r²SCAN predicts that S at an O vacancy near the interface of SiO₂ with the polar faces of 4H-SiC (depth 0.7 Å in a-SiO₂ from interface 2, on C-face 4H-SiC (0001̄)) (remark: one site in one model; one charge is only metastable; the same calculation in HSE06 missed its lab check) has a transition level above valence band of 4H-SiC (0/-1) of 3.68 eV, a transition level above valence band of 4H-SiC (0/-2) of 3.52 eV and a transition level above valence band of 4H-SiC (-1/-2) of 3.35 eV. LAK on r²SCAN geometries gives an O atom (bonded to 1 Ga and 3 Zn; 3.35 Å from the defect) at interstitial H (charge -1; as a hydroxyl; nearest metals Zn at 2.4 Å, Zn at 2.6 Å, Zn at 2.7 Å, Zn at 2.7 Å and Zn at 2.7 Å) in amorphous gallium-zinc oxide (1:5 Ga:Zn) (remark: such values missed their lab check; a learned potential made the glass; metals trap two of the electrons, and in HSE06 such forms are almost never as stable as charge +1; includes a lasting rearrangement of the glass; the sign means little, as η is near 1) a quadrupole coupling C_Q of ¹⁷O of -1.80 MHz. ωB97M-V/C-PCM//B3LYP-D4 gives the B(OH)₂-OSi(OH)₃ + HCl reaction in water (B–O cleavage, borosilicate glass cluster model) (microsolvated by 3 additional H2O, c(preassociated etchant) = 1 mol/L, associative path) (remark: this method missed its lab check) a Gibbs energy of the product complex relative to the separated reactants (25 °C) of 54.8 kJ/mol. PBEsol on HSE06 geometries gives Ga on Mg's site next to Ti on Mg's site in MgO (Fm-3m) (charge 0, spin 1/2, about C2v symmetry, nucleus: Ti with 6 O at 2.05 to 2.34 Å, part of the defect and with the most spin) (remark: transition-metal guests' couplings missed their lab check; this charge is never the stable one; the orbital term is left out, and may be large) an axial ⁴⁷Ti hyperfine coupling b (A∥ = a + 2b) of 14.2 MHz.